Simulation summary

BaCaBiPO6 (R3) | r2SCAN (remark: doubtful: two programs disagree under PBEsol) | electron effective mass m* 0.76 m₀
orthorhombic Cl4 Ga1 O4 Tl3 (Fmm2) | rVV10 | electron effective mass m* 0.21 m₀
tetragonal silver gold zinc chloride (AgAuZnCl4) (I-4) | TM (remark: doubtful: it relaxed to a cell whose proportions differ from the given one's by over 8%) | electron effective mass m* 0.33 m₀
monoclinic Al1 As1 Ga3 Sb3 (Cm) | r2SCAN+D3(BJ) (remark: doubtful) | electron effective mass m* 0.15 m₀
Ca2AuO2Br (R-3m) | r2SCAN+D3(BJ) | electron effective mass m* 0.56 m₀
cubic Al1 Ca1 Nb1 O6 Sr1 (F-43m) | AM05 | electron effective mass m* 0.82 m₀
trigonal magnesium cadmium zinc sulfide (Mg2CdZn3S6) (P3m1) | LDA | electron effective mass m* 0.23 m₀
monoclinic C1 Ca2 Cl2 N2 (C2/m) | r2SCAN | electron effective mass m* 1.35 m₀
Pb3ZnSe2Te2 (Amm2) | r2SCAN (remark: doubtful) | electron effective mass m* 0.20 m₀
BeHgCdS3 (Imm2) | rSCAN | electron effective mass m* 0.18 m₀
trigonal barium antimonide (Ba3Sb2) (P-3m1) | v2-sregTM | electron effective mass m* 0.39 m₀
rhombohedral F3 O3 Rb3 W1 (R3) | MGGAC | electron effective mass m* 3.15 m₀
tetragonal potassium titanium tungsten nitride (K2TiWN4) (I-4) | r2SCAN | electron effective mass m* 0.75 m₀
triclinic Be3 Se2 Te4 Zn3 (P1) | PBEsol (remark: doubtful: it relaxed to a cell whose proportions differ from the given one's by over 8%) | electron effective mass m* 0.32 m₀
rhombohedral gold iridium sulfide (AuIrS2) (R-3m) | r2SCAN | electron effective mass m* 0.38 m₀
tetragonal sodium zinc tin sulfide (Na2ZnSnS4) (I-42m) | vdW-DF3-opt2 | electron effective mass m* 0.23 m₀
orthorhombic C1 Ge3 Si3 Sn1 (Pmm2) | SCAN (remark: doubtful) | electron effective mass m* 0.19 m₀
trigonal lithium yttrium telluride (LiYTe2) (P3m1) | TM | electron effective mass m* 0.61 m₀
rhombohedral yttrium indium gallium nitride (Y2In2GaN5) (R-3m) | r2SCAN+rVV10 | electron effective mass m* 0.17 m₀
cubic intermetallic ZrRuAl2 (F-43m) | WC (remark: doubtful: the gap is so narrow that the bands may be inverted) | electron effective mass m* 0.27 m₀
Rb2MgCdAs2 (P-4m2) | r2SCAN | electron effective mass m* 0.13 m₀
monoclinic Ir3 Na3 S1 Se5 (Cm) | LDA (remark: doubtful) | electron effective mass m* 0.27 m₀
rhombohedral Cd2 Pb2 S3 Se1 (R-3m) | r2SCAN | electron effective mass m* 0.22 m₀
monoclinic Cu2 Mg1 O4 Si1 (C2/m) | BEEF-vdW | electron effective mass m* 0.52 m₀